NaHf<sub>2</sub>O<sub>3</sub>(BO<sub>3</sub>) (Pc) / r2SCAN meta-GGA / formation enthalpy: -3.14 eV atom⁻¹
V<sub>3</sub>Se<sub>4</sub>S<sub>2</sub> (P-6m2) / r²SCAN+rVV10 / cell volume per atom: 20.1 Å³/atom
SrV<sub>2</sub>O<sub>4</sub>Se<sub>2</sub> (P-1) / r2SCAN meta-GGA / formation enthalpy: -2.23 eV atom⁻¹
TiGa<sub>3</sub>Si<sub>2</sub> (Pmm2) / r2SCAN meta-GGA / formation enthalpy: -0.24 eV atom⁻¹
Cu<sub>5</sub>TeS<sub>4</sub> (P-1) / r²SCAN+rVV10 / total magnetic moment per atom: 0.00 μB per atom
Li<sub>2</sub>BaGe (Pmmn) / r2SCAN meta-GGA / total magnetic moment per atom: 0.00 μB per atom
Nb2V5MnSiB4 (Imm2), no spin / r2SCAN meta-GGA / bulk modulus K: 229 GPa
Mn<sub>2</sub>Ti<sub>3</sub>N<sub>5</sub> (C2/m) / r2SCAN meta-GGA / largest local moment: 3.64 Bohr magnetons / saturation magnetic polarisation J<sub>s</sub>: 0.00 T / absolute DOS spin polarization at E<sub>F</sub>: 0.00 % / energy gain of the FM state over the most stable alternative spin configuration: -94 meV per magnetic atom